crystal  symmetry  functional  result
Fe4HfIr  F-43m, no. 216  r²SCAN  μ_0M 1.51 T; spin polarization at the Fermi level -45 %
La2Co2O7  I-4  HSE  calculated bandgap energy 0.67 eV
Ag5Zn4  I4/mmm, no. 139  r²SCAN  color coordinate L* 89; redness (a*) 2; CIELAB b* 9; C*_ab 9
Br6Fe2Li  C2/c, no. 15  r2SCAN+U+rVV10  energy separation to the next valence band of the same spin 0.10 eV